When the formation of [Hg(C2H7NO)(H2O)3]²⁺ from [Hg(H2O)6]²⁺ and C2H7NO with release of 3 H2O in aqueous solution (ligand, in any protonation state: ethanolamine) is calculated with ωB97M-V/C-PCM//B3LYP-D4 with no outer waters (remark: the same calculation in ωB97M-V/SMD missed its lab check), the log10 of the stability constant at 25 °C is 10.2.